Computed values

At the DFT-PBEsol level, Cu8NiRh (P2/m, No. 10) shows a DOS within ~0.2 eV of EF of 0.547 states/eV per atom.
According to HSEsol, PtRu (Pmma, No. 51) has a DOS within ~0.2 eV of EF of 0.996 states/eV per atom and a mean Fermi speed of 3.885 10⁵ m/s.
At the DFT-PBEsol level, CoAuSn4 (P4/mmm) shows a DOS within ~0.2 eV of EF of 0.469 states/eV per atom, an isotropic shear modulus μ (Hill approximation) of 24.77 GPa, an aggregate Young's modulus Y (VRH) of 68.00 GPa, a second-order elastic constant C11 of 125.0 GPa, a second-order elastic constant C12 of 78.31 GPa and a second-order elastic constant C13 of 66.79 GPa.
According to optB88-vdW, WC-type ruthenium monoboride has a DOS within ~0.2 eV of EF of 0.293 states/eV per atom and a mean Fermi speed of 6.361 10⁵ m/s.
According to BEEF-vdW, IrRuW2 (Cmmm, No. 65) has a DOS within ~0.2 eV of EF of 0.766 states/eV per atom, an orientationally averaged unscreened plasma frequency of 7.732 eV and a direction-averaged resistivity scaling figure of merit (ρ0λ) of 5.790 10⁻¹⁶ Ω m².
At the mBEEF level, MoZn3 (Pmm2) (on the lattice of MoPd3) shows a DOS within ~0.2 eV of EF of 0.357 states/eV per atom and a mean Fermi speed of 4.326 10⁵ m/s.
As measured, DyIrSi3 (I4mm) has an ordered moment of 8.7 μB (for Dy, average moment, incommensurate modulated structure, 161Dy Mossbauer). According to DFT (r2SCAN), DyIrSi3 (I4mm) has a DOS within ~0.2 eV of EF of 0.603 states/eV per atom, a spin polarisation near the Fermi level of -60.49 % and a highest spin moment of any atom of 4.753 Bohr magnetons.
According to HSE12s, AgCa2Sn (Fm-3m, No. 225) has a DOS within ~0.2 eV of EF of 0.364 states/eV per atom and a mean Fermi speed of 6.599 10⁵ m/s.
According to DFT (LDA), AlNbRu2 (Fm-3m, No. 225) (under uniaxial strain of -0.8% in the [001] direction) has a DOS within ~0.2 eV of EF of 0.090 states/eV per atom, a strain energy of 0.956 meV per atom and a uniaxial tensile stress (negative in compression) of -2.778 GPa.
According to AM05, VPt5 (Cmmm) has a DOS within ~0.2 eV of EF of 1.156 states/eV per atom, a spin polarisation near the Fermi level of 21.79 % and a highest spin moment of any atom of 0.663 Bohr magnetons.
At the r²SCAN+SOC level, CuPt2Zr (I4/mmm, No. 139) (keeping the TiPt2Cu lattice) shows a DOS within ~0.2 eV of EF of 0.343 states/eV per atom and a mean Fermi speed of 6.053 10⁵ m/s.
According to MS2, IrRh2 (I4/mmm) has a DOS within ~0.2 eV of EF of 1.031 states/eV per atom and a mean Fermi speed of 5.833 10⁵ m/s.
According to MVS, CoWF6 (R-3) has a DOS within ~0.2 eV of EF of 0.347 states/eV per atom, a spin polarisation near the Fermi level of -100 % and a highest spin moment of any atom of 2.700 Bohr magnetons.
At the DFT (r2SCAN) level, AuPdSi2Sr (I-4m2, No. 119) shows a DOS within ~0.2 eV of EF of 0.416 states/eV per atom.
According to TM, Cu3Ni2 (C2/m) has a DOS within ~0.2 eV of EF of 0.786 states/eV per atom.
According to DFT (LDA), NiScSi (P-62m, No. 189) (keeping the ScNiAl lattice) has a DOS within ~0.2 eV of EF of 0.395 states/eV per atom.
According to WC, Au2MgPd3 (P-3m1, No. 164) has a DOS within ~0.2 eV of EF of 0.234 states/eV per atom.
At the DFT-PBEsol level, AuMgSr2 (Amm2, No. 38) shows a DOS within ~0.2 eV of EF of 0.668 states/eV per atom, a mean Fermi speed of 4.077 10⁵ m/s, an isotropic shear modulus μ (Hill approximation) of 10.95 GPa, an aggregate Young's modulus Y (VRH) of 29.11 GPa, an orientationally averaged unscreened plasma frequency of 3.513 eV and a direction-averaged resistivity scaling figure of merit (ρ0λ) of 22.07 10⁻¹⁶ Ω m².
According to mBEEF, AuHf2Mo (P4/mmm, No. 123) has a DOS within ~0.2 eV of EF of 0.701 states/eV per atom and a mean Fermi speed of 4.376 10⁵ m/s.
According to r²SCAN+rVV10, CoMo3 (Immm, No. 71) (under uniaxial strain of -0.5% in the [001] direction) has a DOS within ~0.2 eV of EF of 0.748 states/eV per atom, a mean Fermi speed of 4.577 10⁵ m/s, a spin polarisation near the Fermi level of 6.66 %, a highest spin moment of any atom of 1.828 Bohr magnetons, a strain energy of 0.303 meV per atom and a uniaxial tensile stress (negative in compression) of -1.168 GPa.
At the DFT-PBEsol level, O4WYb (Cmmm, No. 65) shows a DOS within ~0.2 eV of EF of 2.798 states/eV per atom, an isotropic shear modulus μ (Hill approximation) of 66.64 GPa, an aggregate Young's modulus Y (VRH) of 176.6 GPa, a Poisson's ratio νH in the Hill approximation of 0.325, a polycrystalline longitudinal sound velocity of 5.292 km s⁻¹ and an isotropic aggregate VS of 2.694 km s⁻¹.
According to MS-PBEl, BeCu2PbSe4 (I-42m) has a DOS within ~0.2 eV of EF of 0.350 states/eV per atom.
According to hybrid DFT (HSE06), HfTaNiSi3 (Amm2) has a DOS within ~0.2 eV of EF of 0.312 states/eV per atom, an isotropic shear modulus μ (Hill approximation) of 75.93 GPa, an aggregate Young's modulus Y (VRH) of 196.2 GPa, a Poisson's ratio νH in the Hill approximation of 0.292, a polycrystalline longitudinal sound velocity of 5.316 km s⁻¹ and an isotropic aggregate VS of 2.883 km s⁻¹.
At the HSE12s+SOC level, CaInLiY (F-43m, No. 216) (keeping the CaLiScIn lattice) shows a DOS within ~0.2 eV of EF of 0.504 states/eV per atom and a mean Fermi speed of 4.407 10⁵ m/s.
At the OFR2 level, Nb2Pd3 (Immm) (-1.5% uniaxial strain along [010]) shows a DOS within ~0.2 eV of EF of 0.720 states/eV per atom.
According to rev-vdW-DF2, C2Ge2TiV3 (P3m1, No. 156) (remark: doubtful) has a DOS within ~0.2 eV of EF of 0.607 states/eV per atom.
At the DFT (r2SCAN) level, As2O2Se (I4/mmm, No. 139) shows a DOS within ~0.2 eV of EF of 0.040 states/eV per atom.
According to DFT-PBEsol, In2SSiTe2 (P3m1, No. 156) (remark: doubtful: it relaxed to a cell whose proportions differ from the given one's by over 8%) has a DOS within ~0.2 eV of EF of 0.420 states/eV per atom, an isotropic shear modulus μ (Hill approximation) of 12.93 GPa, an aggregate Young's modulus Y (VRH) of 35.38 GPa, a second-order elastic constant C11 of 77.30 GPa, a second-order elastic constant C12 of 40.34 GPa and a second-order elastic constant C13 of 36.04 GPa.
According to AM05, GePtSi3V3 (P4mm, No. 99) has a DOS within ~0.2 eV of EF of 0.785 states/eV per atom.
At the r²SCAN+SOC level, BaPdAg2 (R-3m) shows a DOS within ~0.2 eV of EF of 0.444 states/eV per atom and a mean Fermi speed of 6.009 10⁵ m/s.
According to optB88-vdW, AgCa2 (I4/mcm, No. 140) has a DOS within ~0.2 eV of EF of 0.791 states/eV per atom.
At the hybrid DFT (HSE06) level, Al3CdGe2Y3 (P-62m, No. 189) shows a DOS within ~0.2 eV of EF of 0.272 states/eV per atom.